[HSE06 on r2SCAN geometries] amorphous InGaZnO4 (cooled at 270 K/ps), In atom (neighbours O at 2.05, 2.10, 2.10, 2.18 and 2.35 Å; H at 2.30 Å; nearest metal Zn at 3.15 Å; 2.3 Å from the defect) at interstitial H (charge 0; as H on metal; nearest metals Zn at 1.8 Å, Zn at 2.0 Å, In at 2.3 Å, Ga at 2.7 Å and Ga at 3.1 Å) (remark: a learned potential made the glass; this form is never the stable one in HSE06): s-like net spin within the atom's PAW radius = -0.005 electrons, p-orbital spin population in the atom's PAW sphere = -0.006 electrons, local d spin magnetization in the PAW sphere = 0.002 electrons